Simulation summary

## Cr$_4$Mo (I4/m), neutral point defect $\mathrm{V_{Mo}}$, supercell of 25 atoms, under molybdenum-rich conditions
PET-MAD-S 1.6 (machine-learned potential) results
formation energy E$_f$: 3.30 eV

## Nb5Ir4Rh (P4/mmm), (101) surface, 8.4 Å film
PET-MAD-S 1.6 (machine-learned potential) results
surface energy γ: 2.98 J/m2

## Sb$_3$As (R-3m)
r2SCAN results
V/N: 29.5 Å^3/atom

## RbCuCl3 (C2/c), neutral Cl vacancy (site 2 of 3), 40-atom cell, from the pure elements
MACE-MPA-0 (machine-learned potential) results
formation energy E$_f$: 0.82 eV

## GaAgMgCaSe$_4$ (I-4)
PET-OMat-S (machine-learned potential) results
VRH shear modulus G: 10.64 GPa
isotropic Young's modulus in the Voigt–Reuss–Hill (VRH) scheme: 29.45 GPa
maximum zone-centre vibrational frequency of the computational cell: 267.4 1/cm
ΔH$_{mix}$ relative to Mg$_2$AgGaSe$_4$ (I-42m) and Ca$_2$AgGaSe$_4$ (I-42m): -1.066 meV/atom
Poisson's ratio from the Hill-averaged bulk and shear moduli: 0.384
longitudinal acoustic velocity (polycrystalline average): 3.722 km/s

## Sr$_3$B$_2$O$_6$ (R-3c), point defect $\mathrm{Si_{B}}$, on 1 of 8 sublattice sites
HSE06 results
lattice parameter along the a axis: 9.087 Å
lattice parameter c: 12.76 Å
average of the 3 shortest interatomic distances from the doping site: 1.619 Å
relative change in mean atomic volume: 1.554 %

## NiCoZr$_2$ (P2$_1$/m)
PBEsol results
density of states within about 0.2 eV of the Fermi energy: 0.838 states/eV per atom
VRH shear modulus G: 37.06 GPa
isotropic Young's modulus in the Voigt–Reuss–Hill (VRH) scheme: 102.9 GPa
Poisson's ratio from the Hill-averaged bulk and shear moduli: 0.389
longitudinal acoustic velocity (polycrystalline average): 5.096 km/s
v$_t$ (polycrystal): 2.173 km/s

## BiSc$_2$Te (C2/m)
HISS+SOC results
V/N: 25.9 Å^3/atom

## In$_2$O$_3$ (R-3)
HSE06 results
lattice parameter along the a axis: 5.536 Å
lattice parameter c: 15.16 Å
ρ: 6.875 g/cm³
mean NN distance: 2.115 Å
shortest nearest-neighbor distance: 2.099 Å
experiment: In2O3 (bcc, Ia-3): density = 7.18 g/cm³

## Ge$_2$Si$_3$C$_2$ (Cm), neutral point defect $\mathrm{V_{Ge}}$ (site 3 of 4), 42-site supercell, all Δμ = 0 relative to the elemental phases
LDA results
remark: doubtful: it includes the strain energy of another functional's geometry
formation energy E$_f$: 4.34 eV

## ZnAuCsSe$_2$ (Cmme), point defect $\mathrm{Al_{Zn}}$, 12.5% Al substitution
AK13 results
calculated widest band gap in the vicinity of the Fermi level: 2.755 eV
calculated energy gap between occupied and unoccupied states: 0.000 eV

## CuAgHf$_2$ (P4mm), point defect $\mathrm{Zn_{Ag}}$, on 1 of 8 sublattice sites
r2SCAN results
density of states within about 0.4 eV of the Fermi energy: 0.480 states/eV per atom

## InCuPdHf (F-43m), (110) surface, film thickness 11.3 Å
TM results
E$_{vac}$ − E$_F$: 4.34 eV

## La$_2$Sb (Pnma), (110) surface, film thickness 8.1 Å
HSE06 results
calculated band gap: 0.00 eV
experiment: bulk La2Sb (I4/mmm): band gap = 0 eV (a metal, no gap)

## ordered In$_{4.5}$Ga$_{0.5}$Sn (P4/mmm)
SCAN+rVV10 results
density of states within about 0.4 eV of the Fermi energy: 0.456 states/eV per atom

## Pd$_2$Co$_5$ (C2/m), (100) surface, film thickness 8.4 Å
LDA results
remark: doubtful: it includes the strain energy of another functional's geometry
surface energy γ: 2.59 J/m2

## ZnAuYLa (P4mm)
r2SCAN results
density of states within about 0.4 eV of the Fermi energy: 0.798 states/eV per atom

## CdScAl$_2$ (I4/mmm)
PET-OMAD-S (machine-learned potential) results
compression modulus: 74 GPa

## B19 TiPt (Pmma), (110) surface, 5.9 Å film
PBEsol results
E$_{vac}$ − E$_F$: 4.29 eV

## Cu$_4$PdNb (F-43m), neutral point defect $\mathrm{Cu_{Nb}}$, 24-site supercell, all Δμ = 0 relative to the elemental phases
OFR2 results
remark: doubtful: it includes the strain energy of another functional's geometry
formation energy E$_f$: 0.83 eV

## Fe2P-type Pt$_2$Ge (P-62m)
vdW-DF2 results
density of states within about 0.4 eV of the Fermi energy: 0.313 states/eV per atom

## ZrHf$_5$P$_2$As$_2$ (Amm2)
PET-OMat-S (machine-learned potential) results
remark: doubtful: it relaxed to a cell whose proportions differ from the given one's by over 8%
VRH shear modulus G: 37.75 GPa
isotropic Young's modulus in the Voigt–Reuss–Hill (VRH) scheme: 103.0 GPa
maximum zone-centre vibrational frequency of the computational cell: 340.0 1/cm
ΔH$_{mix}$ relative to Hf$_3$PAs (Cmcm) and Zr$_3$PAs (Cmcm): 6.450 meV/atom
Poisson's ratio from the Hill-averaged bulk and shear moduli: 0.365
longitudinal acoustic velocity (polycrystalline average): 4.197 km/s

## Ga$_2$ZnMg$_3$Au$_2$Ca$_2$ (C2)
r2SCAN results
density of states within about 0.4 eV of the Fermi energy: 0.379 states/eV per atom
VRH shear modulus G: 33.35 GPa
isotropic Young's modulus in the Voigt–Reuss–Hill (VRH) scheme: 84.17 GPa
Poisson's ratio from the Hill-averaged bulk and shear moduli: 0.262
longitudinal acoustic velocity (polycrystalline average): 4.152 km/s
v$_t$ (polycrystal): 2.359 km/s

## ScGe$_2$TaO$_8$ (I-4m2), point defect $\mathrm{S_{O}}$ (site 1 of 2), on 1 of 32 sublattice sites
WC results
remark: doubtful: it includes the strain energy of another functional's geometry
ΔE$_{sub}$: 4.12 eV